migration of O atoms through the bulk iridium lattice by r²SCAN+rVV10 (remark: the same calculation in r2SCAN missed its lab check) → energy of the substitutional O above the most stable state of O there 0.00 eV, energy of the interstitial O above the most stable state of O there 0.25 eV
O transport along the coincidence interface of Rh(111) with TaN(0001) of WC type, N-terminated, matched at 16:13 surface cells, rotated by 13.9°, TaN strained by 1.5% and 1.5% by RPBE (remark: the same calculation in r2SCAN missed its lab check; an idealized interface) → energy of the substitutional O above the most stable state of O there 0.00 eV, energy of the interstitial O above the most stable state of O there 1.03 eV
interface diffusion of O along the Cu(111)‖3C-SiC(111) coincidence interface (Si-terminated 3C-SiC), matched at 13:9 surface cells, rotated by 13.9°, SiC strained by -1.4% and -1.4% by RPBE (remark: the same calculation in r2SCAN missed its lab check; an idealized interface) → energy of the substitutional O above the most stable state of O there 0.12 eV, energy of the interstitial O above the most stable state of O there 0.00 eV